## S2Se4Zr3 (R3), uniaxially strained by +2% along [0001]
PET-OMat-S+D3(BJ) (machine-learned potential) results
lowest optical-branch frequency at the BZ center (negative for an imaginary mode): 69.23 1/cm

## Ca2AlTaO6 (Fm-3m), on the lattice of Sr2AlTaO6
PBEsol results
lowest optical-branch frequency at the BZ center (negative for an imaginary mode): -182.7 1/cm

## Cu2NiO4Si (P2/m), uniaxially strained by -0.8% along [001]
PBE0 results
lowest optical-branch frequency at the BZ center (negative for an imaginary mode): 108.4 1/cm

## 2H-NbS2, ε_biax = +2.4% in the (0001) plane
r2SCAN+D3(BJ) results
lowest optical-branch frequency at the BZ center (negative for an imaginary mode): 33.78 1/cm